At the VASP (PBEsol, Makov-Payne) level, threefold-coordinated oxygen vacancy adjacent to two Ti atoms in HfO2 at Δμ(O) = −4.15 eV (remark: Fermi level 2 eV below the conduction edge) shows a defect formation energy (DFE) of 0.553 eV.